When Ga3Al2AsSb4 in Imm2 is calculated with PBEsol, the enthalpy of formation is -0.15 eV per atom.
When Ta2MoSi6 in C222 is calculated with r2SCAN (remark: doubtful: it includes the strain energy of another functional's geometry), the enthalpy of formation is -0.42 eV per atom.
When CdZn$_{3}$S$_{4}$ in P3m1 is calculated with PBEsol, the enthalpy of formation is -0.74 eV per atom.
We ran RPBE+D3 on KLiH2O2 in P-4m2 and found that its enthalpy of formation is -1.22 eV per atom.
We ran PBEsol on LiAu7O4 in C2/m and found that its enthalpy of formation is -0.16 eV per atom.
We ran optB86b-vdW on TiSi$_{3}$C$_{4}$ in P$\bar{4}$m2 (remark: doubtful: it includes the strain energy of another functional's geometry) and found that its enthalpy of formation is -0.18 eV per atom.
When Al8P5As2Sb in R3m is calculated with PET-OMat-S (machine-learned potential), the enthalpy of formation is -0.50 eV per atom.
When CaZrRh$_{6}$Si$_{4}$ in P6/mmm is calculated with PBEsol (remark: doubtful: it includes the strain energy of another functional's geometry), the enthalpy of formation is -0.88 eV per atom.
When SiGe in I$\bar{4}$m2 is calculated with r2SCAN (remark: doubtful: it includes the strain energy of another functional's geometry), the enthalpy of formation is 0.45 eV per atom.
When yttrium orthoaluminate (YAlO$_{3}$) in R$\bar{3}$c is calculated with PBE, the enthalpy of formation is -3.27 eV per atom. Measurements on YAlO3 (perovskite, Pnma) find a formation enthalpy of -1813.4 kJ/mol, or -3.7589 eV/atom (298 K).
When Pb$_{2}$ZrSnO$_{6}$ in P4/mmm is calculated with PBEsol, the enthalpy of formation is -1.98 eV per atom.
When GaAlO$_{3}$ in R$\bar{3}$c is calculated with LDA (remark: doubtful: it includes the strain energy of another functional's geometry), the enthalpy of formation is -2.65 eV per atom.
We ran PBEsol+D3(BJ) on chalcopyrite CuGaS2 in I-42d and found that its enthalpy of formation is -0.72 eV per atom.
When ReC$_{2}$ in P6$_{3}$/mmc is calculated with PET-OMAD-S (machine-learned potential), the enthalpy of formation is 1.26 eV per atom.
We ran r2SCAN on MgSnGe2Sb4 in Cm and found that its enthalpy of formation is 0.13 eV per atom.
We ran PBEsol on Li$_{2}$AgHF$_{2}$ in P$\bar{3}$m1 and found that its enthalpy of formation is -1.40 eV per atom.
When Ti$_{3}$Hf$_{2}$C$_{2}$N$_{3}$ in Cm is calculated with SevenNet-0 (machine-learned potential), the enthalpy of formation is -1.48 eV per atom.
When scandium oxysulfide (Sc$_{2}$O$_{2}$S) in I4/mmm is calculated with MACE-MPA-0 (machine-learned potential), the enthalpy of formation is -2.99 eV per atom. When Sc2O2S (hexagonal, P63/mmc) is measured, the formation enthalpy is -1828 kJ/mol (298 K).
We ran PBE on RuCuCo in Imm2 and found that its enthalpy of formation is 0.25 eV per atom.
We ran PBE on rock-salt ScN in Fm-3m and found that its enthalpy of formation is -1.94 eV per atom. When it is measured, the formation enthalpy is -75 kcal/mol (298 K).
When In$_{7}$GaAs$_{8}$ in Pmm2 is calculated with PET-OMAD-S (machine-learned potential), the enthalpy of formation is -0.20 eV per atom.
When KAgSnF$_{6}$ in F$\bar{4}$3m is calculated with r2SCAN, the enthalpy of formation is -2.51 eV per atom.
We ran PBE on Mg$_{6}$ZnSn in P4/mmm and found that its enthalpy of formation is -0.08 eV per atom.
We ran MACE-MPA-0 (machine-learned potential) on Ni$_{3}$Pd$_{3}$Sn$_{2}$ in Pmm2 and found that its enthalpy of formation is -0.28 eV per atom.